Simulation summary

Formula; Space group; Case; Functional; Result
triclinic YInAl10N12; P-1; -; DFT (PBEsol); hole mass (harmonic mean over directions) 0.592 m_e
Ge3Si2C; P3m1; Sb substituting for Si (site 1 of 2), 1 in 8; AM05; density of states within about 0.4 eV of the Fermi level 0.173 states/eV per atom